Calculated properties

At the r²SCAN+rVV10 level, polar o-ZrO2 co-doped on the cation sublattice with Ba (6.25%) and W (6.25%) (unstressed, one Zr28Ba2W2O64 SQS, uniform polarization inversion, SA-type oxygen displacement across the cation planes, Pbcm structure on the path) (remark: this method missed its lab check; real films switch at far lower fields) shows an intrinsic coercive field from the path's steepest slope (forward) of 12.8 MV/cm and an intrinsic coercive field from the path's steepest slope (backward) of 9.8 MV/cm.
At the transition-state theory on r²SCAN+rVV10 level, a gallium adatom on zinc (0001) (remark: this method missed its lab check on barriers; only a scale, as the barrier is under 3 kT) shows a rate per path of hopping in the easiest direction (25 °C) of 5.8e+11 s⁻¹, a rate per path of hopping in the easiest direction (100 °C) of 6.8e+11 s⁻¹, a rate per path of hopping in the easiest direction (250 °C) of 8.1e+11 s⁻¹ and a rate per path of hopping in the easiest direction (400 °C) of 8.9e+11 s⁻¹.
At the DFT-r2SCAN level, the (110) surface plane of V (Im-3m) (V atom 1.99 Å beneath the top atom of a relaxed 1×1 slab, 16.9 Å thick, cleaved across a 2.11 Å interlayer gap) (remark: r2SCAN probably overstates the clean faces' magnetism) shows an outward displacement from the bulk site of -0.01 Å, a lateral displacement from the bulk site of 0.00 Å, a Bader charge of 0.09 e, a shortest V-V distance of 2.49 Å and an atomic magnetic moment of 0.09 μB.
At the DD-PBE0 on HSE06 geometries level, the (N(O) + Al(Ti)) complex in anatase (TiO2) (charge +1, spin 1/2, about Cs symmetry, nucleus: Ti with 6 O at 1.91 to 1.97 Å, 4.3 Å from the atom with the most spin, mean of 2 alike) shows an isotropic ⁴⁷Ti hyperfine coupling a of -1.00 MHz, an axial ⁴⁷Ti hyperfine coupling b (A∥ = a + 2b) of -0.13 MHz, a quadrupole coupling eQVzz/h of ⁴⁷Ti of 11.1 MHz and a net spin on the atom (in its Voronoi cell) of 0.001 electrons.
At the HSE06 on r²SCAN geometries level, a Zn atom (neighbours O at 1.97, 1.97 and 2.03 Å; H at 1.61 Å; nearest metal Zn at 2.76 Å; 1.61 Å from the defect) at interstitial H (charge -1; as H on metal; nearest metals Zn at 1.6 Å, Zn at 1.7 Å, Ga at 3.3 Å, Zn at 3.4 Å and Zn at 3.5 Å) in amorphous GaZnO_x (Ga/Zn = 1/5) (remark: such values missed their lab check; a learned potential made the glass; usually not the lowest form at this charge; includes a lasting rearrangement of the glass) shows a quadrupole coupling C_Q of ⁶⁷Zn of 24.3 MHz and a field-gradient asymmetry η of 0.65.
At the DFT-HSE06 level, the point defect Li(Ga) in zincblende GaP (F-43m) (charge -1, spin 1/2, about C3v symmetry, nucleus: P with 4 Ga at 2.36 to 2.38 Å, 3.75 Å from the atom with the most spin, mean of 3 alike) shows a net spin on the atom (in its Voronoi cell) of 0.051 electrons, a net s spin on the atom (in its PAW sphere) of 0.002 electrons and a net p spin on the atom (in its PAW sphere) of 0.032 electrons.
According to DFT-PBEsol, Mo_4 cluster on the clean α-MoO3(010) surface (lowest-energy geometry found, no chemical reaction with the support) (remark: the same calculation in r2SCAN+rVV10 missed its lab check; an atom lies within the surface; includes a change of depth between the clusters; a larger cell may hold a lower, longer shape; the program warned about an electronic state) has an energy to split into adsorbed clusters of 2 and 2 atoms of -1.01 eV.
At the HSE06 on r²SCAN geometries level, Ga-site B in the core of the 90° Ga-core Shockley partial in GaSb (F-43m) (Burgers vector 1/6⟨112⟩, line along ⟨110⟩, glide plane (111), core structure: glide set, with the double-period reconstruction, one defect per 17.3 Å of line) (remark: not checked against measurements; an electronic state is unsure) shows a most stable charge state (at the core, Fermi level at mid-gap) of 0.00 e and a most stable charge state (in the bulk, Fermi level at mid-gap) of 0.00 e.
At the LC-ωPBE-D3(BJ)/SMD//B3LYP-D4 level, the aqueous reaction HCl + Cd(OH)(SeH)(H2O)2 → CdCl(OH)(H2O)2 + SeH2 (undissociated molecules at 1 mol/L in pure water, no explicit solvent) (remark: checked against only a few measurements) shows a Gibbs energy of reaction at 25 °C of -27.0 kJ/mol.
At the PBEsol on HSE06 geometries level, the (Zr(Hf) + Ta(Hf)) complex in baddeleyite-type HfO2 (charge -1, spin 1, about C1 symmetry, nucleus: O with 3 Hf at 2.12 to 2.24 Å and 1 Ta at 2.20 Å, 2.2 Å from the atom with the most spin) shows an isotropic ¹⁷O hyperfine coupling a of 1.08 MHz, an axial ¹⁷O hyperfine coupling b (A∥ = a + 2b) of -2.63 MHz, a quadrupole coupling eQVzz/h of ¹⁷O of -1.26 MHz and a net spin on the atom (in its Voronoi cell) of 0.070 electrons.
At the BEEF-vdW on rev-vdW-DF2 geometries level, an ordered monolayer of the carboxylic acid C12H22O2 (R-COOH → RCOO* + H*, R = undec-10-enyl, H* on a surface anion) on bare wurtzite ZnO(10-10) (remark: this kind of calculation missed its lab check) shows a packing density with the lowest energy per molecule (out of 2.98, 3.98 and 4.47) of 2.98 molecules/nm².
At the r²SCAN on HSE06 geometries level, the point defect Zn(Ge) in rutile GeO2 (P42/mnm) (charge 0, spin 1, about Cs symmetry, nucleus: Zn with 6 O at 1.94 to 2.09 Å, part of the defect, 2.09 Å from the atom with the most spin) shows a quadrupole coupling eQVzz/h of ⁶⁷Zn of 30.2 MHz and a net spin on the atom (in its Voronoi cell) of 0.167 electrons.
At the RPBE level, diffusion of the interstitial C along the Σ7 (321)[-111] symmetric tilt grain boundary in CsCl-type NiAl (remark: not checked against measurements) shows a migration barrier (along [-111]) of 0.89 eV, a migration barrier (along [1-45]) of 1.89 eV, a migration barrier in the easiest direction minus the bulk's of 0.49 eV and a migration barrier in the easiest direction minus the bulk's, plus the segregation energy of -0.98 eV.
According to RPBE//rev-vdW-DF2, the reaction PO* → O* + P* on Pt(111) has an activation barrier from the adsorbed reactant of 2.46 eV.
According to LC-ωPBE-D3(BJ)/SMD//B3LYP-D4, the aqueous cleavage of the Ti-N bond of Ti(NH2)3-NHTi(NH2)3 (a cluster model of a nitrogen-rich nitride of Ti) by HF with H3O⁺ (3 extra explicit H2O, [preassociated etchant] = 1 M, via initial coordination of the entering group to the metal) (remark: this method missed its lab check; the change with temperature is unreliable; the metal has fewer neighbors than in many solids, so may react far more easily than its film; the metal may hold too few waters; ωB97M-V's barriers on metals are below measured ones; forms with a further bridge, which can be much lower, were left out) has a log10 of the Eyring rate per bond in s⁻¹ (80 °C, 1 mol/L of preassociated etchant) of 5.1.
At the LDA on r²SCAN+rVV10 geometries level, a shorted capacitor of polar (Pca21) Hf0.5Zr0.5O2 (001) between Si-ended CoSi2(001) electrodes (8 cation planes thick, ordered alloy, fluorite-type CoSi2 strained to fit the film, abrupt single-domain model, polarization counted from cubic fluorite, with 1/2 O removed for each outermost cation at its top interface, polarized toward the top interface) (remark: not checked against measurements; the electrode is strained by up to 5.1%) shows a shift of the top interface's electron barrier from the stoichiometric interface's of -0.16 eV.